Simulation summary

| Compound | Symmetry | Theory | Result |
|---|---|---|---|
| BaSr2Ga2Sn2 | Immm | DFT (r2SCAN) | colour CIELAB (L*) 73; colour CIELAB (a*) -3; colour CIELAB (b*) -1; colour CIELAB (C*) 3 |
| Pt2InSi2 | C2/m | DFT (r2SCAN) | unscreened plasma energy of free electrons 4.92 eV; least unscreened plasma energy over polarisations 4.50 eV; lowest plasmon 17.94 eV; sunlight absorbed by an opaque piece 47 %; daylight through a 10 nm film 20 %; width of hyperbolic range 0.00 eV |
| Rb6SrCl8 | Fm-3m | r²SCAN + SOC | valence spin splitting 0.00 meV; valence spin splitting coefficient α 0.00 eV Å; conduction spin splitting 0.00 meV; conduction spin splitting coefficient α 0.00 eV Å |
| Ag3SbF12 | P-1 | DFT (r2SCAN) | electrons per atom (filled shells, Ag 4d) 9.2; band centre from the valence band top (filled shells, Ag 4d) -2.83 eV; electrons per atom (filled shells, Sb 5s) 0.6; band centre from the valence band top (filled shells, Sb 5s) -9.34 eV; electrons per atom (filled shells, Sb 5p) 0.8; band centre from the valence band top (filled shells, Sb 5p) -6.16 eV |
| Sb3Se4 | C2/m | r²SCAN+rVV10 | unscreened plasma energy of free electrons 2.25 eV; least unscreened plasma energy over polarisations 0.92 eV; lowest plasmon 18.01 eV; sunlight absorbed by an opaque piece 42 %; daylight through a 10 nm film 15 %; width of hyperbolic range 0.03 eV |
| Pd8In2Bi | C2/m | DFT (r2SCAN) | states at the Fermi level 0.47 per eV per atom |
| HfZrPd2 | Pmc21 | DFT (r2SCAN) | quadrupole coupling size (Zr) 28.4 MHz; highest NQR line (Zr) 7.95 MHz |
| Mg4NiCu | P6222 | DFT (r2SCAN) | states at the Fermi level 0.38 per eV per atom |
| NaAc(CN2)2 | I422 | DFT (r2SCAN) | field gradient Vzz (Na) 0.73 ×10²¹ V/m²; field gradient's asymmetry (Na) 0.00; quadrupole coupling size (Na) 1.85 MHz; highest NQR line (Na) 0.923 MHz; field gradient Vzz (Ac) 2.20 ×10²¹ V/m²; field gradient's asymmetry (Ac) 0.00 |
| inverse spinel magnesium ferrite | Imma | r²SCAN+U | elastic constant (C44) 99.6 GPa; elastic constant (C55) 102 GPa; elastic constant (C66) 62.7 GPa |
| CsCaHF2 | P4/mmm | DFT (r2SCAN) | electron density of states mass 1.4 m_e; effective density of conduction states at 300 K 4.2e+19 per cm³; distance to the next conduction band 0.12 eV; hole mass 0.97 m_e; hole density of states mass 1.6 m_e; effective density of valence states at 300 K 4.9e+19 per cm³ |
| Ca2ScSbO6 | P21/c | DFT (r2SCAN) | r2SCAN gap without the coupling 4.60 eV |